At the HSE06+D3 level, a free-standing 2D crystal of monoclinic PtSSe [Cm, no. 8] (1 ML) shows a mean distance to the nearest neighbour of 2.408 Å, a height between the outermost atoms of 2.822 Å, a lattice constant a of 3.588 Å and a lattice constant b of 18.64 Å.

At the DFT-LDA level, a silver substitutional on gold in trigonal AuGa2Pt [P-3m1, no. 164] (1 out of 9) shows a density of states within about 0.4 eV of the Fermi level of 0.375 states/eV per atom.

According to GGA-PBEsol, ScPt2Ge [Cmcm] has a formation energy of -1.01 eV per atom.

At the r2SCAN+SOC level, a (110)-oriented surface of tetragonal Ag4AlZn5 [P4/mmm, no. 123] (7.9 Å thick film) shows a work function of 4.34 eV.

At the r²SCAN level, a neutral scandium vacancy (next to 4 Ag, 1 Al, 3 In and 6 Sc) in rhombohedral ordered Sc2AgIn0.5Al0.5 [R-3m, no. 166] (32-atom cell, chemical potentials of the pure elements) shows a formation energy of 1.94 eV.

At the LC-ωPBE level, a neutral Co vacancy in CdCoC2O6 [R-3] (40-atom cell) shows a calculated gap between filled and empty levels of 6.107 eV, a net spin moment of the cell of 7 μB and a largest spin moment on one atom of 3.256 μB.

According to AM05, Ag substituting for Cu (site 4 of 4) in Mo3Cu4Al4 [Cm] (1 in 12) (remark: doubtful: it includes the strain energy of another functional's geometry) has a substitution energy of 0.76 eV.

At the r²SCAN level, monoclinic ordered Hf0.25Zr0.75CoZn [Cm, no. 8] shows a formation energy of -0.32 eV per atom.

According to GGA-PBEsol, Hf substituting for V in V2PtSi2 [P4/mbm] (1 in 12) has a lattice constant a of 6.189 Å, a lattice constant c of 3.524 Å, a mean distance from the doped site to its 6 nearest neighbours of 2.649 Å and a change in volume per atom of 2.057 %.

According to GGA-PBEsol, RhNiSi4 [C2/m] has a density of states within about 0.4 eV of the Fermi level of 0.228 states/eV per atom.

At the r²SCAN level, La5Ag4Sn [P4/mmm] shows a volume of 28.4 Å³ per atom.

According to GGA-PBEsol, a gadolinium substitutional on tantalum in orthorhombic LaO4Ta (1 out of 4) has a lattice constant a of 3.908 Å, a lattice constant b of 14.43 Å, a lattice constant c of 5.860 Å, a mean distance from the doped site to its 6 nearest neighbours of 2.308 Å and a change in volume per atom of 2.062 %.

At the rMS-RPBEl level, a (010)-oriented surface of orthorhombic F4LiV [Cmmm, no. 65] (10.0 Å thick film) (remark: doubtful: it includes the strain energy of another functional's geometry) shows a surface energy of -0.04 J/m².

At the PET-OMAD-S (machine-learned potential) level, a (010)-oriented surface of orthorhombic Ge2ScY [Pmc21, no. 26] (11.1 Å thick film) shows a surface energy of 1.46 J/m².

According to r2SCAN+SOC, a tungsten substitutional on titanium in tetragonal GeTiZr [I4/mmm, no. 139] (1 out of 10) (remark: doubtful: it includes the strain energy of another functional's geometry) has a substitution energy of 0.40 eV.

According to GGA-PBEsol, a neutral yttrium vacancy in trigonal S3Sr2Y [P-3m1, no. 164] (24-atom cell, chemical potentials of the pure elements) has a formation energy of 2.49 eV.

According to r2SCAN+rVV10, a (110)-oriented surface of cubic FeRuSnZr [F-43m, no. 216] (8.9 Å thick film) has a calculated band gap of 0.00 eV.

According to HSE, a (001)-oriented surface of monoclinic CdCl2OPb [P21/c, no. 14] (8.9 Å thick film) has an ionization energy of 7.40 eV.

As measured, MoTe2 (2H) has a band gap of 1.0 eV (bulk, approximate value). According to HSE, MoTe2 [P-6m2] has a calculated widest gap near the Fermi level of 1.265 eV and a calculated gap between filled and empty levels of 1.265 eV.

According to PET-OMat-S (machine-learned potential), FeBi2F8 [C2/m] has a volume of 15.2 Å³ per atom.

According to HSE12, tetragonal Ru5Ta4Zn [P4/mmm, no. 123] has a calculated band gap of 0.00 eV.

According to HSE, a (100)-oriented surface of tetragonal CuLaPdSn2 [P4/nmm, no. 129] (6.7 Å thick film) has a calculated band gap of 0.00 eV.

According to HSE, tetragonal O6Ta2V [P42/mnm, no. 136] (remark: not the ground state) has a calculated widest gap near the Fermi level of 1.484 eV, a calculated gap between filled and empty levels of 1.484 eV and a largest spin moment on one atom of 2.342 μB.

According to WC, monoclinic Au3C6Cs2K [C2/m, no. 12] (remark: doubtful: it includes the strain energy of another functional's geometry) has a formation energy of 0.35 eV per atom.

According to SevenNet-l3i5 (machine-learned potential), Hf3RhCo2 [Cmmm] has a formation energy of -0.57 eV per atom.

According to GGA-PBEsol, tetragonal ordered Hf0.4Zr0.4Ti0.2N [I4mm, no. 107] has an elastic constant C33 of 563.7 GPa, an elastic constant C44 of 128.1 GPa, a Poisson's ratio (Hill average) of 0.251, a longitudinal speed of sound in a polycrystal of 7.132 km/s, a transverse speed of sound in a polycrystal of 4.115 km/s and an elastic Debye temperature of 607.6 K.

At the DFT-LDA level, a neutral phosphorus vacancy (site 1 of 6) in monoclinic Al4AsIn3P6 [Cm, no. 8] (42 atoms per supercell) shows a calculated widest gap near the Fermi level of 0.953 eV and a calculated gap between filled and empty levels of 0.000 eV.

At the WC level, a germanium substitutional on aluminum (next to 2 Al, 4 B and 8 Ru) in tetragonal Al3B2Ru4 [P4/mmm, no. 123] (1 out of 12) shows a density of states within about 0.4 eV of the Fermi level of 0.273 states/eV per atom.

At the r²SCAN level, a (110)-oriented surface of tetragonal Co2FeNi2Pt3 [P4mm, no. 99] (3.8 Å thick film) shows a mean distance to the nearest neighbour of 2.463 Å, a distance between the film's outermost nuclei of 2.405 Å and a shortest distance between two atoms of 2.369 Å.

According to r²SCAN, a (110)-oriented surface of tetragonal IrTa4 [I4/m, no. 87] (10.1 Å thick film) has a mean distance to the nearest neighbour of 2.734 Å, a distance between the film's outermost nuclei of 8.692 Å and a shortest distance between two atoms of 2.619 Å.

At the PET-MAD-S 1.6 (machine-learned potential) level, orthorhombic Ac2CsF7 [Cmmm, no. 65] shows a volume of 23.0 Å³ per atom.

At the PET-OMat-S (machine-learned potential) level, In6Te3SeS4 [P1] shows a shear modulus (Hill average) of 18.23 GPa, a Young's modulus (Hill average) of 46.70 GPa, a highest zone-centre vibration of the computed cell of 212.6 cm⁻¹, an energy of mixing from In3Se2S2 and In3Te2S2 in the C2/m structure of 2.952 meV/atom, a Poisson's ratio (Hill average) of 0.281 and a longitudinal speed of sound in a polycrystal of 3.258 km/s.